Calculated properties

r2SCAN+rVV10 gives the band of the rock of CH3 bonded to C (mixed with the C-C stretch of CH2 bonded to C and Si; wag of CH2 bonded to C and Si; the higher in wavenumber of 2 such; one mode per cell) at the reacting site after the step O-H* + Si(nPr)Cl3 → O-Si(nPr)Cl2* + HCl on amorphous SiO2 surface model (OH coverage = 4.1 nm⁻²) (1.5 nm² cell) (remark: one small patch, and a learned potential made the glass; the product may have lower forms) a share of the named motion in the band of 42 %.